Computed values

Compound & Space group & Theory & Remark & TO phonon at Γ [cm⁻¹] \\
\hline
neodymium gallate & Pnma & r²SCANh & the highest polar mode's & 609 \\